Computed values

Crystal	Symmetry	Case	Functional	Remark	Result	measured
Li13Sn5	P-3m1	-	GGA-PBE	-	density of states N(E) averaged over approximately EF ± 0.4 eV 0.183 states/eV per atom	-
InCu3O2	Cmme	-	LAK	-	density of states N(E) averaged over approximately EF ± 0.4 eV 0.206 states/eV per atom	-
Co10Rh5Ni	Pm	-	r2SCAN+rVV10	-	density of states N(E) averaged over approximately EF ± 0.4 eV 0.799 states/eV per atom; near-EF spin polarization -52.28 %; largest single-site spin moment (m_max) 2.067 μB	-
W2SeO9	Cmmm	-	GGA-PBEsol	doubtful	density of states N(E) averaged over approximately EF ± 0.4 eV 0.210 states/eV per atom	-
W5MoN6	P-6m2	-	RPBE	-	density of states N(E) averaged over approximately EF ± 0.4 eV 0.536 states/eV per atom	-
NaLiVO2	Pm	-	GGA-PBE	-	density of states N(E) averaged over approximately EF ± 0.4 eV 0.445 states/eV per atom	-
Nb3W3C5	Cm	[100] axis strained uniaxially by +2.4%	GGA-PBE	-	density of states N(E) averaged over approximately EF ± 0.4 eV 0.413 states/eV per atom; energy difference ΔE with respect to the unstrained lattice 6.662 meV per atom; uniaxial stress (tension positive) 7.890 GPa	-
WNbS3Se	Cm	-	GFN1-xTB (tight binding)	-	density of states N(E) averaged over approximately EF ± 0.4 eV 0.554 states/eV per atom; G_Hill 21.04 GPa; polycrystalline Young's modulus (Hill) 56.57 GPa; VRH Poisson's ratio 0.344	-
Ga4Al4N7Sb	Cm	-	GGA-PBEsol	-	density of states N(E) averaged over approximately EF ± 0.4 eV 0.086 states/eV per atom	-
B35 iron germanide	-	spin polarisation off	DFT-LDA	doubtful	density of states N(E) averaged over approximately EF ± 0.4 eV 1.485 states/eV per atom	-
chromium nitride	I4/mmm	(001)-plane biaxial strain: -1.2%	PW91	-	density of states N(E) averaged over approximately EF ± 0.4 eV 0.601 states/eV per atom; largest single-site spin moment (m_max) 1.922 μB	unstrained CrN (phase not stated): ordered moment = 2.4 μB (for Cr, 77 K)
NbAl5	R-3c	using the VAl5 cell parameters	GGA-PBE	doubtful: the average over energy may be far from the value at the Fermi level itself, and can even change the other way	density of states N(E) averaged over approximately EF ± 0.4 eV 0.284 states/eV per atom	-